amorphous InGaZnO4 of low density (4.75 g/cm³), O atom (neighbours Ga at 1.99 Å (which has 5 O), In at 2.01 Å (4 O), Zn at 2.02 Å (4 O); 2.78 Å from the defect) at interstitial H (charge -1; as H on metal; nearest metals Zn at 1.6 Å, In at 2.5 Å, Zn at 2.7 Å, Zn at 3.0 Å and In at 3.1 Å) by LAK on r2SCAN geometries (remark: such values missed their lab check; a learned potential made the glass; usually not the lowest form at this charge; includes a lasting rearrangement of the glass) → ¹⁷O quadrupole coupling C_Q (eQV_zz/h) -3.25 MHz, EFG tensor asymmetry 0.82